Computed values

1. InTa2O4F3 (P4mm): DFT-r2SCAN formation energy per atom -2.9 eV per atom
2. Sc₃CuO (Pm-3m): DFT-PBEsol formation energy per atom -1.3 eV per atom
3. TlBi₃Te₂I₆ (P-1): r²SCAN+rVV10 formation energy per atom -0.5 eV per atom
4. Hf₄N₃Se₂ (R-3m): DFT-r2SCAN formation energy per atom -1.7 eV per atom
5. L21 ScAg₂In: DFT-r2SCAN formation energy per atom -0.3 eV per atom
6. Ti₃BeB₅ (Pmma): DFT-r2SCAN formation energy per atom -0.9 eV per atom
7. KLuMg₆S₈ (R-3m): DFT-r2SCAN formation energy per atom -1.8 eV per atom
8. Cu5ZnPt2O8 (Immm): r²SCANh formation energy per atom -0.9 eV per atom
9. Ac₂Ti₂O₇ (Pnma): DFT-r2SCAN formation energy per atom -3.6 eV per atom
10. Ba₂YbSc₂S₆ (C2/c): DFT-r2SCAN formation energy per atom -2.3 eV per atom
11. Ti₄Ag₉C₃ (R-3m): DFT-r2SCAN formation energy per atom -0.4 eV per atom
12. HfTe (P-6m2): DFT-PBEsol formation energy per atom -0.7 eV per atom
13. realgar (As₄S₄) (P2₁/c): r²SCAN+rVV10 formation energy per atom -0.2 eV per atom; vs experiment: formation enthalpy -34.5 kJ/mol for AsS (realgar (α), 298 K)
14. Zr₃TiO₈ (P2₁/c): r²SCAN+rVV10 formation energy per atom -3.7 eV per atom
15. WGe₂ (I4/mmm): DFT-r2SCAN formation energy per atom 0.1 eV per atom
16. K₆Cu₅O₆ (Cmmm): r²SCAN+U formation energy per atom -1.2 eV per atom